SnGeSiS6 in P2 was studied in DFT-PBEsol, where its enthalpy of formation equals -0.22 eV per atom.
Within DFT-PBE, potassium tetrafluoroindate in I4/mcm is found to have an enthalpy of formation of -2.60 eV per atom.
Mg₂CdZnO₄ (magnesium cadmium zinc oxide) in P4/mmm was studied in PW91 (remark: doubtful: it includes the strain energy of another functional's geometry), where its enthalpy of formation equals -1.86 eV per atom.
TiO2 in P3221 was studied in DFT-r2SCAN, where its enthalpy of formation equals -3.19 eV per atom. When TiO2 (phase not stated) is measured, the formation enthalpy is -944.7 kJ/mol, or -3.264 eV/atom (298 K).
Within rev-vdW-DF2, PbGeBiAs in R3m is found to have an enthalpy of formation of 0.06 eV per atom.
Within DFT-PBE, MgBeS₄ (magnesium beryllium sulfide) in P2₁/c is found to have an enthalpy of formation of -0.64 eV per atom.
Sn2Sc2Se5 in Cm was studied in AM05, where its enthalpy of formation equals -1.06 eV per atom.
Pb₂HfTiO₆ (lead hafnium titanium oxide) in Pmm2 was studied in DFT (LDA) (remark: doubtful: it includes the strain energy of another functional's geometry), where its enthalpy of formation equals -2.73 eV per atom.